Computed values

Calculations on the band of the Si-H stretch of SiH bonded to three Si (2 modes per cell) at the reacting site before the step O-H* + MoO2Cl2 → O-MoO2Cl* + HCl on OH/H-terminated Si(100)-(2×1) (one of each per dimer, all OH on the same side of the dimer row) (cell area 1.2 nm²) with r²SCAN+rVV10 (remark: not checked against measurements; this method's intensities are noisy on Si and Ge, and weak ones by twofold or more) yield an IR intensity per cell from the dynamic dipole normal to the surface of 38 km/mol.
With GGA-PBEsol, we obtain for the band of the Si-O stretch of OH bonded to Si (mixed with the motion of the slab's own bonds; the higher in wavenumber of 2 such; one mode per cell) at the reacting site after the step O-SiH3* + H2O → O-SiH2(OH)* + H2 (earlier: SiH3(NiPr2) binds at O-H and loses NiPr2 as HNiPr2) on hydroxylated (101) face of α-cristobalite SiO2 with 4.9 OH nm⁻² present as single silanols (cell area 1.6 nm²) (remark: not checked against measurements; the product may have lower forms) an IR intensity per cell from the dynamic dipole normal to the surface of 61 km/mol.
With GGA-PBEsol, we obtain for the band of the antisymmetric Si-N stretch of NH bonded to two Si (mixed with the bend of NH bonded to two Si; one mode per cell) at the reacting site before the step N-H* + MoF6 → N-MoF5* + HF on β-Si3N4(0001) with NH2 and NH coverages of 6.0 and 6.0 nm⁻² (cell area 1.5 nm²) (remark: not checked against measurements; less sure, as it couples to atoms that were held) an IR intensity per cell from the dynamic dipole normal to the surface of 3.5 km/mol.
With rev-vdW-DF2, we obtain for the band of the antisymmetric Ge-H stretch of GeH2 bonded to two Ge (2 modes per cell) at the reacting site before the step H* + H* → H2(g) (with both atoms from the first of two neighbouring top atoms that aren't dimerised (GeH-H and GeH-H); each site atom also has an outer H) on H-capped (001) face of germanium with 2×1 periodicity (cell area 2.6 nm²) (remark: not checked against measurements) an IR intensity per cell from the dynamic dipole normal to the surface of 11 km/mol.